First-principles data

Within optB88-vdW//rev-vdW-DF2, the reaction Al(CH3CH(CH2)CH3)(Cp)* → Al(CH3CH(CH2)CH3)* + (Cp)* on Al/Cu-terminated θ-CuAl2(101) (remark: this method puts whole depositions too far uphill) is found to have a reaction energy for separately adsorbed reactants and products of -0.03 eV.